Calculations on nickel at a substitutional site (Ni<sub>C</sub>) in diamond (carbon) (charge -1, spin 3/2, about Td symmetry, nucleus: C with 3 C at 1.50 Å and 1 Ni at 1.77 Å, 1.77 Å from the atom with the most spin, mean of 4 alike) with PBEsol on HSE06 geometries yield an isotropic ¹³C hyperfine coupling a of 8.98 MHz, an axial ¹³C hyperfine coupling b (A∥ = a + 2b) of 10.5 MHz and a net spin on the atom (in its Voronoi cell) of 0.256 electrons. With DD-PBE0 on HSE06 geometries, we obtain for scandium on the silicon site (Sc<sub>Si</sub>) in 3C-silicon carbide (3C polytype, charge 0, spin 1/2, about C3v symmetry, nucleus: C with 3 Si at 1.87 Å and 1 Sc at 2.17 Å, with the most spin) an isotropic ¹³C hyperfine coupling a of 49.3 MHz, an axial ¹³C hyperfine coupling b (A∥ = a + 2b) of 50.9 MHz and a net spin on the atom (in its Voronoi cell) of 0.527 electrons.